Simulation summary

compound	case	theory	remark	Zr 3d5/2 binding energy (referenced to the vacuum level of the adsorbate-free surface, calibrated to one measured line) [eV]
clean monoclinic ZrO2(001) surface	surface Zr atom (bonded to 4 O, and to Cl of the adsorbate; 0.5 Å below the adsorbate-free surface's top heavy atom) beside reacted MoO2Cl2 (split into ClMoO2 (on O and Zr) and Cl (on Zr)), coverage 0.93 per nm²	HSE06 ΔSCF on r2SCAN+rVV10 geometries	its lab check passed, but had no case like this; the surface is metastable, as it has a lower form; its calibration, in a metal, may not carry over; other products may be lower; less sure for a transition metal in a compound	187.39